Simulation summary

formula, space group, system, theory, energy relative to the unstrained cell [meV/atom], "mean in-plane stress, positive in tension [GPa]"
rhombohedral ZrTaCN, "R3m, no. 160", (0001) in-plane biaxial strain of +1.5%, PET-OMat-S (machine-learned potential), 7.685, 6.875